BiTe2Br4 (space group P-1), sheet, 1 layer / r2SCAN+rVV10 / E_f -0.60 eV atom⁻¹
ordered LiBr0.5I0.5 (space group I-42d, #122) / r2SCAN+D4 (remark: doubtful: it includes the strain energy of another functional's geometry) / E_f -1.71 eV atom⁻¹
Al3B4N7 (space group R3m, #160) / WC (remark: doubtful: it includes the strain energy of another functional's geometry) / E_f -1.04 eV atom⁻¹
ZrNi2In5 (space group I4/mmm) / SevenNet-l3i5 (machine-learned potential) / E_f -0.17 eV atom⁻¹
Ba2SrGa (space group P4/mmm, #123) / PET-OMAD-S (machine-learned potential) / E_f -0.20 eV atom⁻¹
Rh3BSn (space group I4/mcm) / r²SCAN / E_f -0.45 eV atom⁻¹
BaCaCdAs2 (space group Cmc21) / MACE-MPA-0 (machine-learned potential) / E_f -0.98 eV atom⁻¹
LiNaPb2Br5Cl (space group P1) / PET-OMat-S+D3(BJ) (machine-learned potential) / E_f -1.46 eV atom⁻¹
BeZnCd2SeTe3 (space group Cm, #8) / BLYP (remark: doubtful: it includes the strain energy of another functional's geometry) / E_f -0.49 eV atom⁻¹
Ta8B3P (space group P422, #89) / GGA-PBEsol / E_f -0.62 eV atom⁻¹
InGa2AsSb2 (space group Imm2, #44) / PBEsol+D3(BJ) (remark: doubtful: it includes the strain energy of another functional's geometry) / E_f -0.08 eV atom⁻¹
LaScH2I4 (space group C2/m, #12) / PET-MAD-S 1.6+D3(BJ) (machine-learned potential) / E_f -1.50 eV atom⁻¹
Zr3O (space group R-3c, #167) / vdW-DF-cx (remark: doubtful: it includes the strain energy of another functional's geometry) / E_f -1.54 eV atom⁻¹
Sc2Te3 (space group Fddd, #70) / LDA (remark: doubtful: it includes the strain energy of another functional's geometry) / E_f -1.22 eV atom⁻¹
InNiGe (space group F-43m, #216) / HSE (remark: doubtful: it includes the strain energy of another functional's geometry) / E_f -0.16 eV atom⁻¹
W4Mo2C3 (space group Cm, #8) / r2SCAN+rVV10 (remark: doubtful: it includes the strain energy of another functional's geometry) / E_f -0.08 eV atom⁻¹